First-principles data

Calculations on O–Si bond scission of SiO* to O* + Si* over Mo(111) with harmonic transition-state theory on rev-vdW-DF2 (remark: this method missed its lab check on barriers) yield a log10 of the forward rate constant in s⁻¹ (200 °C) of 8.1, a log10 of the forward rate constant in s⁻¹ (300 °C) of 8.9, a log10 of the forward rate constant in s⁻¹ (400 °C) of 9.5, a log10 of the backward rate constant in s⁻¹ (300 °C, per site at unit coverages) of 5.5 and a log10 of the reaction probability per collision from the gas (300 °C) of 0.0.